{"compound": "β-(Al0.75Ga0.25)2O3/β-(Al0.375Ga0.625)2O3 heterostructure, pseudomorphic on β-Al1.25Ga0.75O3(010)", "method": "a dielectric-dependent hybrid+SOC", "conduction-band edge of β-(Al0.375Ga0.625)2O3 above that of β-(Al0.75Ga0.25)2O3 [eV]": -0.752, "calculated band gap of β-(Al0.75Ga0.25)2O3 [eV]": 7.00, "calculated band gap of β-(Al0.375Ga0.625)2O3 [eV]": 6.10}
{"compound": "In0.5Ga0.5P/In0.375Al0.5Ga0.125P on GaAs(001)", "method": "HSE06+SOC", "conduction-band edge of In0.375Al0.5Ga0.125P above that of In0.5Ga0.5P [eV]": -0.0617, "valence-band edge of In0.5Ga0.5P above that of In0.375Al0.5Ga0.125P [eV]": 0.248, "calculated band gap of In0.5Ga0.5P [eV]": 1.94, "calculated band gap of In0.375Al0.5Ga0.125P [eV]": 2.13}
{"compound": "SiGe (12.5% Ge)/Si heterostructure, pseudomorphic on Si0.75Ge0.25(001)", "method": "HSE06+SOC", "conduction-band edge of Si above that of Si0.875Ge0.125 [eV]": -0.0990, "valence-band edge of Si0.875Ge0.125 above that of Si [eV]": 0.0632, "calculated band gap of Si0.875Ge0.125 [eV]": 0.997, "calculated band gap of Si [eV]": 0.961}
{"compound": "Al0.5625Ga0.4375N/GaN on In0.125Ga0.875N(0001)", "method": "HSE06+SOC", "conduction-band edge of GaN above that of Al0.5625Ga0.4375N [eV]": -0.644, "calculated band gap of Al0.5625Ga0.4375N [eV]": 3.96, "calculated band gap of GaN [eV]": 3.04}